Computed values

Within transition-state theory on r2SCAN+rVV10, the reaction Ru(EtCp)2 → C14H17Ru* + H* (by C-H scission; Ru(EtCp)2 = bis(ethylcyclopentadienyl)ruthenium) at a full inhibitor layer of methanethiol (bound by MeSH → CH3S* + ½ H2; 6.1 per nm²), less one molecule per cell, on bare Cu(111) (1.48 nm² cell, gas at 10 Pa) (remark: not checked against measurements; an unconfirmed saddle; the inhibitors move aside, over an unknown barrier; with estimated vibrations) is found to have an Arrhenius activation energy of the reaction from the adsorbed state at 250 °C of 1.55 eV, a lg(A/s⁻¹) for the forward reaction of the adsorbed reactant, T = 250 °C of 13.9, a log10 of the rate constant from the adsorbed state in s⁻¹ at 250 °C of -1.1, a lg(k_rev/s⁻¹), T = 250 °C of 6.5 and a log10 of the reactive sticking coefficient at 250 °C of -11.7.
Within transition-state theory on HSE06-D3(BJ)//r2SCAN+rVV10, the reaction O-H* + MoO2Cl2 → O-MoO2Cl* + HCl at a full inhibitor layer of 3-hexyne (bound by hexyne + H* → C6H11*; 2.7 per nm²), less one molecule per cell, on OH-terminated a-MoO3 (4.1 OH/nm²) as a model for molybdenum native oxide (1.46 nm² cell, gas at 10 Pa) (remark: not checked against measurements; from a constrained structure, not a true saddle; one patch of a glass that a learned potential made; the products lie above the transition state; with estimated vibrations) is found to have an Arrhenius activation energy of the reaction from the adsorbed state at 400 °C of 1.00 eV, a log10 of the rate constant from the adsorbed state in s⁻¹ at 400 °C of 5.8 and a log10 of the reactive sticking coefficient at 400 °C of -6.8.
The reaction O-H* + Hf(NMe2)4 → O-Hf(NMe2)3* + HNMe2 (Hf(NMe2)4 = tetrakis(dimethylamido)hafnium) at a full inhibitor layer of 2,2,6,6-tetramethyl-3,5-heptanedione (enol) (bound by Hthd + OH* → C11H19O2* + H2O; 1.7 per nm²) on amorphous HfO2 with 6.7 OH per nm² (1.19 nm² cell, gas at 10 Pa) was studied in transition-state theory on rev-vdW-DF2//r2SCAN+rVV10 (remark: not checked against measurements; a surface atom is drawn up, over an unknown barrier; an unconfirmed saddle; one patch of a glass that a learned potential made; with estimated vibrations), where its Arrhenius activation energy of the reaction from the adsorbed state at 250 °C equals 1.98 eV, its log10 of the rate constant from the adsorbed state in s⁻¹ at 250 °C equals -9.2, its lg(k_rev/s⁻¹), T = 250 °C equals 9.4 and its log10 of the reactive sticking coefficient at 250 °C equals -23.9.
The reaction [C2H5O]* + Ru(EtCp)2 → EtCp* + [C2H5O]Ru(EtCp) (Ru(EtCp)2 = bis(ethylcyclopentadienyl)ruthenium) at a full inhibitor layer of ethanol (bound by EtOH + OH* → C2H5O* + H2O; 5.6 per nm²) on Cu2O(100) with 5.6×10¹⁴ cm⁻² bridging OH (copper native oxide model) (1.43 nm² cell, gas at 10 Pa) was studied in transition-state theory on HSE06-D3(BJ)//r2SCAN+rVV10 (remark: not checked against measurements; from a constrained structure, not a true saddle; with estimated vibrations), where its Arrhenius activation energy of the reaction from the adsorbed state at 250 °C equals 6.11 eV, its log10 of the rate constant from the adsorbed state in s⁻¹ at 250 °C equals -44.8 and its log10 of the reactive sticking coefficient at 250 °C equals -58.4.
The reaction Ru(dmbd)(CO)3 → Ru(dmbd)(CO)2* + CO* (Ru(dmbd)(CO)3 = tricarbonyl(2,3-dimethylbutadiene)ruthenium) at a full inhibitor layer of acetic acid (bound by AcOH → C2H3O2* + ½ H2; 5.6 per nm²) on bare TiN(100) slab (1.78 nm² cell, gas at 10 Pa) was studied in transition-state theory on r2SCAN+rVV10 (remark: not checked against measurements; from a constrained structure, not a true saddle; its electronic state is in doubt; with estimated vibrations), where its Arrhenius activation energy of the reaction from the adsorbed state at 250 °C equals 3.25 eV, its lg(A/s⁻¹) for the forward reaction of the adsorbed reactant, T = 250 °C equals 11.8 and its log10 of the rate constant from the adsorbed state in s⁻¹ at 250 °C equals -19.5.
Within transition-state theory on rev-vdW-DF2//r2SCAN+rVV10, the reaction O-H* + Ru(PhEt)(Et-chd) → O-Ru(PhEt)(Et-chd·H)* (Ru(PhEt)(Et-chd) = (1-ethyl-1,4-cyclohexadiene)(ethylbenzene)ruthenium) at a full inhibitor layer of acetic acid (bound by AcOH + OH* → C2H3O2* + H2O; 0.7 per nm²) on model SiOCH: methylated a-SiO2, 2.8 Si-CH3 nm⁻², 1.4 OH nm⁻² (1.45 nm² cell, gas at 10 Pa) (remark: not checked against measurements; crowded by its periodic images; one patch of a glass that a learned potential made; the slab may have a lower form; with estimated vibrations) is found to have an Arrhenius activation energy of the reaction from the adsorbed state at 250 °C of 1.89 eV, a log10 of the rate constant from the adsorbed state in s⁻¹ at 250 °C of -5.6 and a log10(r_fwd / s⁻¹) per site at 250 °C, reverse reaction neglected of -14.6.
Within transition-state theory on r2SCAN+rVV10, the reaction Ru(tmm)(CO)3 → Ru(tmm)(CO)2* + CO* (Ru(tmm)(CO)3 = tricarbonyl(trimethylenemethane)ruthenium) at a full inhibitor layer of isopropanol (bound by iPrOH → C3H7O* + ½ H2; 3.8 per nm²), less one molecule per cell, on bare Ru(0001) (1.57 nm² cell, gas at 10 Pa) (remark: not checked against measurements; an unconfirmed saddle; the inhibitors move aside, over an unknown barrier; with estimated vibrations) is found to have an Arrhenius activation energy of the reaction from the adsorbed state at 250 °C of 0.31 eV, a lg(A/s⁻¹) for the forward reaction of the adsorbed reactant, T = 250 °C of 13.1, a log10 of the rate constant from the adsorbed state in s⁻¹ at 250 °C of 10.1, a lg(k_rev/s⁻¹), T = 250 °C of 9.6 and a log10(r_fwd / s⁻¹) per site at 250 °C, reverse reaction neglected of 4.2.
The reaction O-H* + Hf(NO3)4 → O-Hf(NO3)3* + HNO3 on a-Al2O3 with an OH site density of 7.2 sites/nm² (1.11 nm² cell, gas at 10 Pa) was studied in transition-state theory on optB88-vdW//r2SCAN+rVV10 (remark: r2SCAN+rVV10 missed its lab check on sticking probabilities; includes a surface proton's move; one patch of a glass that a learned potential made; other bonds change too; the slab has a lower form), where its Arrhenius activation energy of the reaction from the adsorbed state at 250 °C equals 0.94 eV and its log10 of the rate constant from the adsorbed state in s⁻¹ at 250 °C equals 3.9.
Within transition-state theory on optB88-vdW//r2SCAN+rVV10, the reaction [C5H7O2]* + Ru(tmm)(CO)3 → [C5H7O2]Ru(tmm)(CO)2* + CO (Ru(tmm)(CO)3 = tricarbonyl(trimethylenemethane)ruthenium) at a full inhibitor layer of acetylacetone (enol) (bound by Hacac + OH* → C5H7O2* + H2O; 2.0 per nm²) on a-TiO2 with an OH site density of 4.1 sites/nm² (1.46 nm² cell, gas at 10 Pa) (remark: not checked against measurements; one patch of a glass that a learned potential made; with estimated vibrations) is found to have an Arrhenius activation energy of the reaction from the adsorbed state at 250 °C of 1.73 eV, a log10 of the rate constant from the adsorbed state in s⁻¹ at 250 °C of -3.9, a lg(k_rev/s⁻¹), T = 250 °C of 9.7, an E_a for desorption of the gaseous product (Arrhenius, 250 °C) of 0.22 eV, a log10 of the first-order rate constant for desorption of the gaseous product in s⁻¹ at 250 °C of 10.4 and a log10 of the reactive sticking coefficient at 250 °C of -12.7.
Within transition-state theory on optB88-vdW//r2SCAN+rVV10, the reaction OH* + Hacac → acac* + H2O (Hacac = acetylacetone (enol)) on β-Si3N4(0001) with 6.0 OH and 6.0 NH per nm² (1.50 nm² cell, gas at 10 Pa) (remark: r2SCAN+rVV10 missed its lab check on sticking probabilities; the slab has a lower form) is found to have an Arrhenius activation energy of the reaction from the adsorbed state at 250 °C of 2.06 eV, a log10 of the rate constant from the adsorbed state in s⁻¹ at 250 °C of -8.3, a lg(k_rev/s⁻¹), T = 250 °C of -3.5 and a log10 of the reactive sticking coefficient at 250 °C of -18.0.
The reaction Ru(EtCp)2 → C14H17Ru* + H* (by C-H scission; Ru(EtCp)2 = bis(ethylcyclopentadienyl)ruthenium) at a full inhibitor layer of butylphosphonic acid (bound by BuPO3H2 → PC4H10O3* + ½ H2; 5.9 per nm²), less one molecule per cell, on bare molybdenum(110) (1.54 nm² cell, gas at 10 Pa) was studied in transition-state theory on rev-vdW-DF2//r2SCAN+rVV10 (remark: not checked against measurements; a structure isn't fully relaxed; from a constrained structure, not a true saddle; the reference layer relaxed to a lower form; with estimated vibrations), where its Arrhenius activation energy of the reaction from the adsorbed state at 250 °C equals 4.25 eV, its log10 of the rate constant from the adsorbed state in s⁻¹ at 250 °C equals -28.1 and its log10 of the reactive sticking coefficient at 250 °C equals -41.9.
Within transition-state theory on optB88-vdW//r2SCAN+rVV10, the reaction AlMe2(OiPr) → AlMe(OiPr)* + Me* (AlMe2(OiPr) = isopropoxodimethylaluminium) at a full inhibitor layer of (dimethylamino)trimethylsilane (bound by SiMe3(NMe2) → SiC5H14N* + ½ H2; 2.0 per nm²) on bare tungsten(110) (1.48 nm² cell, gas at 10 Pa) (remark: not checked against measurements; from a constrained structure, not a true saddle; the top may be a constrained point on the way into the layer; with estimated vibrations) is found to have an Arrhenius activation energy of the reaction from the adsorbed state at 250 °C of 0.72 eV, a log10 of the rate constant from the adsorbed state in s⁻¹ at 250 °C of 5.2, a lg(k_rev/s⁻¹), T = 250 °C of 1.5 and a log10(r_fwd / s⁻¹) per site at 250 °C, reverse reaction neglected of -2.6.
The reaction MoOCl3* + H2 → MoHOCl2* + HCl on MoOCl4-reacted AlN(0001) (N-H* → N-MoOCl3*, HCl byproduct) with an initial termination of NH2 on 3/4 and NH3 on 1/4 of the top Al sites (1.00 nm² cell, gas at 10 Pa) was studied in transition-state theory on r2SCAN+rVV10 (remark: not checked against measurements; the polar slab has an unscreened field; the precursor's own reaction is doubtful; the reference surface relaxed to a lower form), where its Arrhenius activation energy of the reaction from the adsorbed state at 250 °C equals 0.89 eV, its lg(A/s⁻¹) for the forward reaction of the adsorbed reactant, T = 250 °C equals 10.1, its log10 of the rate constant from the adsorbed state in s⁻¹ at 250 °C equals 1.5, its lg(k_rev/s⁻¹), T = 250 °C equals 11.9, its E_a for desorption of the gaseous product (Arrhenius, 250 °C) equals 0.54 eV and its log10 A (s⁻¹) for desorption of the gaseous product at 250 °C equals 15.3.
The reaction O-[C3H9Si]* + HfCl4 → O-HfCl3* + [C3H9Si]Cl at a full inhibitor layer of (dimethylamino)trimethylsilane (bound by SiMe3(NMe2) + H* → SiC3H9* + C2H7N; 3.9 per nm²) on a-Ta2O5 with an OH site density of 4.7 sites/nm² (1.27 nm² cell, gas at 10 Pa) was studied in transition-state theory on optB88-vdW//r2SCAN+rVV10 (remark: not checked against measurements; a higher saddle may lie on the way; one patch of a glass that a learned potential made; the slab has a lower form; with estimated vibrations), where its Arrhenius activation energy of the reaction from the adsorbed state at 250 °C equals 2.44 eV, its log10 of the rate constant from the adsorbed state in s⁻¹ at 250 °C equals -11.4, its lg(k_rev/s⁻¹), T = 250 °C equals 1.3 and its log10 of the reactive sticking coefficient at 250 °C equals -23.2.
The reaction Si-H* + TiI4 → Si-I* + TiHI3 on H-passivated Si(100)-2×1 with each dimer atom bonded to one H (1.18 nm² cell, gas at 10 Pa) was studied in transition-state theory on rev-vdW-DF2//r2SCAN+rVV10 (remark: this method missed its lab check on sticking probabilities), where its Arrhenius activation energy of the reaction from the adsorbed state at 250 °C equals 0.99 eV, its log10 of the rate constant from the adsorbed state in s⁻¹ at 250 °C equals 2.6, its lg(k_rev/s⁻¹), T = 250 °C equals 9.2 and its log10 of the reactive sticking coefficient at 250 °C equals -11.3.
The reaction O-H* + MoO2Cl2 → O-MoO2Cl* + HCl at a full inhibitor layer of ethanol (bound by EtOH + OH* → C2H5O* + H2O; 3.4 per nm²) on amorphous WO3 with 4.1 OH per nm² (a model of tungsten's native oxide) (1.46 nm² cell, gas at 10 Pa) was studied in transition-state theory on ωB97M-V//r2SCAN+rVV10 (remark: not checked against measurements; one patch of a glass that a learned potential made; with estimated vibrations), where its Arrhenius activation energy of the reaction from the adsorbed state at 400 °C equals 1.15 eV, its log10 of the rate constant from the adsorbed state in s⁻¹ at 400 °C equals 4.6, its lg(k_rev/s⁻¹), T = 400 °C equals 10.1 and its log10 of the reactive sticking coefficient at 400 °C equals -6.8.